Computed values

Crystal, Symmetry, Case, Functional, Remark, Computed energy band gap [eV], expt.
alpha-Ta2C, -, -, vdW-DF3-opt2, -, 0.00, "band gap = 0 eV (a metal, no gap)"
triclinic In7N3Sb2As2, P1, external pressure of 1.5 GPa, GGA-PBEsol, -, 0.00, -
rhombohedral V2NbMoC3, R3m, -, r²SCAN, -, 0.00, -
Mn23C6, Fm-3m, at 3 GPa, r²SCAN, doubtful, 0.00, -
orthorhombic AsO2, Pmna, external pressure of 4.5 GPa, HSE06+D3(BJ), -, 0.00, -
cubic CrSi, P213, -, vdW-DF2, -, 0.00, "band gap = 0 eV (metallic, no gap)"
monoclinic C5FeO5, C2/c, (001)-plane biaxial strain: -2%, HISS, -, 5.45, -
tetragonal Pb4SbAsBr2, I-4m2, "+4.5% (001) biaxial strain, out-of-plane dimension fixed", HSE, -, 0.20, -
orthorhombic Pd2Ru3Ta3, Pmmm, (100)-plane biaxial strain: -2.25%, WC, -, 0.00, -
triclinic Ba2Se3, P-1, -, HSE, -, 2.08, -
orthorhombic Al6NbTi, Cmme, external pressure of 4 GPa, GGA-PBEsol, -, 0.00, -
cubic Rh2MgS4, Fd-3m, -, HSE, -, 2.16, -
trigonal Cu3Lu3SeS5, P31m, +3% [1-100]/[11-20] shear strain, r²SCAN, -, 1.57, -
triclinic C20H14N4, P-1, external pressure of 3 GPa, GW (G0W0@r²SCAN), -, 3.40, -
Ruddlesden-Popper Ba2ZrO4, I4/mmm, +3% shear strain between [001] and [100], HSE, -, 4.63, -
rhombohedral BiSnNi, R-3m, -, HISS, -, 0.00, -
LaYAl2O6, Pmma, Pmma order with 67% unlike pairs, HSE, -, 5.50, -
Y2Ge2O7, P43212, -, DSH, -, 7.53, -
orthorhombic PdK2O2, Immm, -, HSE, -, 3.28, -
orthorhombic NOCl, Pnma, external pressure of 2 GPa, r²SCANh, "doubtful: the step to a band edge, which was taken from another method's bands, may not hold here", 2.61, -
trigonal Zn4SnMgO6, P3, -, HSE, -, 2.71, -
monoclinic Zn2Mg2SiGeO8, Cm, external pressure of 12 GPa, GGA-PBEsol, -, 2.22, -
rhombohedral Bi, R-3m, +0.75% axial strain in the [11-20] direction, MGGAC, -, 0.00, "unstrained Bi (R-3m): smallest direct gap = 0.01 eV (semimetal, gap at L point, approximate)"
tetragonal Pd2Ir, I4/mmm, -, GGA-PBEsol, -, 0.00, -